Calculations on C13H12Cl2N2OZn [P-1] with r2SCAN+rVV10 yield a m*_h,b of 2.8 m0 and a hole effective mass at 3° from the c axis of 18 m0.

With r2SCAN+U, we obtain for C2MnNaO6 [P-1] a hole effective mass at 2° from the b axis of 16 m0 and a valence-band hole effective mass at an angle of 26° to a of 21 m0.